When WSi₃C₄ (space group Amm2) is calculated with PET-OMAD-S (machine-learned potential) (remark: without LO-TO splitting), the ω_max(Γ) is 810 cm^-1. We ran DFT (PBEsol) on AlCu₂BSe₄ (space group I4̄) (under uniaxial strain of +3% in the [001] direction, other dimensions fixed) (remark: without LO-TO splitting) and found that its ω_max(Γ) is 526 cm^-1. When In₄P₃Bi (space group P4̄3m) (at the lattice parameters of In₄As₃Bi) is calculated with MACE-MPA-0 (machine-learned potential) (remark: without LO-TO splitting), the ω_max(Γ) is 238 cm^-1. When In4GaP3As2 (space group Imm2) is calculated with DFT (PBEsol) (remark: without LO-TO splitting), the ω_max(Γ) is 327 cm^-1.